PET-MAD-S 1.6 (machine-learned potential) gives MgGaInSe2Te2 in C2 a cell volume per atom of 30.5 Å3/atom. PET-OMat-S (machine-learned potential) predicts that Rb2Li2TeSe in Imma has a cell volume per atom of 30.3 Å3/atom. r²SCAN gives molybdenum monocarbide in #63 (external pressure of 12 GPa) a cell volume per atom of 10.5 Å3/atom. MACE-MPA-0+D3(BJ) (machine-learned potential) gives ordered ZnS₀.₄Se₀.₂Te₀.₄ in #160 (uniaxial strain ∥ [1-100]: +1.5%, transverse dimensions constant) a strain energy per atom of 1.378 meV/atom and a uniaxial stress (tension positive) of 1.234 GPa. r²SCAN gives Mg2Cd2ZnSe5 in Imm2 a volumetric mass density of 4.595 g/cc, an average distance from each atom to its closest neighbor of 2.543 Å, a unit cell dimension a of 4.210 Å, a lattice parameter b of 21.18 Å, a cell parameter along the c axis of 5.946 Å and a mean distance d_avg of the 4 nearest atoms from the Zn site of 2.486 Å. PBE0 gives BiCs₂OF₅ in #107 a computed min. direct gap of 4.676 eV. HSE06 predicts that SnPdLu in #189 has a computed energy band gap of 0.00 eV. MACE-MPA-0 (machine-learned potential) gives Co₃AlGe₂ in #191 a lowest optical phonon frequency at Γ (imaginary shown as negative) of 130.4 cm^-1. r²SCAN+D3(BJ)-ATM predicts that chalcopyrite magnesium silicon arsenide (external pressure of 0.5 GPa) has a lowest optical phonon frequency at Γ (imaginary shown as negative) of 83.46 cm^-1, an average high-frequency dielectric constant of 8.631 and a mean long-wavelength refractive index of 2.938. PET-OMat-S (machine-learned potential) predicts that Bi₃AuCo in #11 (-1% equibiaxial strain in (001)) (remark: without LO-TO splitting) has a highest optical phonon frequency at Γ of 208 cm^-1. PBEsol predicts that CuAl in #141 has a heat of formation of -0.13 eV atom⁻¹. In experiments on CuAl (η2, C2/m), the formation enthalpy is -39.9 kJ/mol. rVV10 gives ScAgGa in Amm2 a D(E) averaged from about 0.4 eV below to about 0.4 eV above EF of 0.674 states/eV per atom. HSE06 gives Sc₂SeTe₂ in #166 (shear strain of +1.5% between the [1-100] and [11-20] directions) a computed energy band gap of 0.75 eV. r²SCAN predicts that CoNiGa2 in P4/mmm has a D(E) averaged from about 0.2 eV below to about 0.2 eV above EF of 0.272 states/eV per atom, a Fermi-surface average of vF of 7.711 10⁵ m/s, a spin polarization around the Fermi energy of 19.66 % and a maximum spin magnetic moment on a single atom of 1.089 μB. r²SCAN gives Sn₂Ru₃Nb₂ in #160 a lowest optical phonon frequency at Γ (imaginary shown as negative) of 117.5 cm^-1. PET-OMat-S (machine-learned potential) predicts that BeLi₂Si in #216 has a shear modulus (VRH average) of 52.33 GPa, an E_VRH of 123.8 GPa, a C11 of 118.3 GPa, a C12 of 38.37 GPa, a C44 of 62.66 GPa and a VRH Poisson's ratio of 0.183. HSE06 gives Sc6RhP2 in P-62m a C33 of 136.2 GPa, a C44 of 69.07 GPa, a VRH Poisson's ratio of 0.272, a polycrystalline longitudinal elastic wave velocity vl of 6.305 km s⁻¹, a transverse acoustic velocity vT in polycrystalline form of 3.526 km s⁻¹ and a θD from elastic constants of 435.5 K. r²SCAN predicts that SnSrNa₂Cl₆ in #146 has a computed min. direct gap of 4.095 eV. PET-OMat-S (machine-learned potential) predicts that In₃P₂Sb in #119 has a cell volume per atom of 29.6 Å3/atom. AM05 gives Pb₂SrTe₃ in #164 a heat of formation of -0.86 eV atom⁻¹. r²SCAN+D3(BJ)-ATM+SOC gives Na2ScCl5 in P4/mmm (remark: doubtful) an electron effective mass m* of 2.81 m0. PBEsol gives NaSnS2 in R-3m an in-plane ρ0 × λ (⊥ c) of 16.09 10⁻¹⁶ Ω m² and a c-axis resistivity scaling figure of merit (ρ0λ) of 38.27 10⁻¹⁶ Ω m². LDA gives A15 SnV₃ a D(E) averaged from about 0.4 eV below to about 0.4 eV above EF of 1.421 states/eV per atom. r²SCAN predicts that Li3Ag3In2Al4Se12 in I-4 has an electron effective mass m* of 0.23 m0.